Calculations on pyrochlore Lu2V2O7 (space group Fd-3m) (spins ferromagnetic) with vdW-DF (remark: doubtful: it includes the strain energy of another functional's geometry) yield an enthalpy of formation of -3.12 eV per atom.